Computed values

amorphous SiO2 surface at a coverage of 4.1 OH per nm², C atom (in C8H11O2Si; bonded to 3 H and O; one of 2 alike) of the adsorbed product of the step O-H* + SiPh(OMe)3 → O-SiPh(OMe)2* + MeOH, adsorbed at a surface density of 0.69 × 10¹⁴ per cm² / r²SCAN ΔSCF on r²SCAN+rVV10 geometries (remark: not checked against measurements; one small patch, and a learned potential made the glass; the surface is metastable, as it has a lower form; the product may have lower forms) / core-level C 1s binding-energy shift (relative to C bonded to 3 H and O in gaseous SiPh(OMe)3): 0.25 eV / initial-state part of the C 1s shift (relative to C bonded to 3 H and O in gaseous SiPh(OMe)3): 0.76 eV / final-state (screening) part of the C 1s shift (relative to C bonded to 3 H and O in gaseous SiPh(OMe)3): -0.51 eV
CaPd5 [P6/mmm] / r2SCAN meta-GGA (remark: not checked against measurements) / squared Drude plasma energy (along a): 21.3 eV² / squared Drude plasma energy (along c): 33.1 eV²